DFT results

Compound & Case & Method & Remark & Doping-induced shift of the lowest level of the split valence band edge (minority spin) [eV] & Minority-spin spectral weight carried by the lowest level arising from the splitting of the valence band maximum (VBM) [%] & Doping-induced shift of the second-lowest level of the split valence band edge (minority spin) [eV] & Spectral weight of the second-lowest-energy component of the split valence band maximum in the minority-spin channel [%] \\
\hline
3C-SiC (F-43m) with Mg on 3.12% of the Si sites (1.5×10²¹ cm⁻³) & periodic array of neutral dopants, at the undoped r2SCAN lattice, no spin-orbit coupling & HSE06 on r²SCAN geometries & not checked against measurements; the valence band edge is ill-defined & -0.209 & 70 & 0.976 & 28 \\